First-principles data

HSE06 run on In5 Ir2 (No. 15), (001) facet, 7.6 Å thin film finished: electron work function = 4.18 eV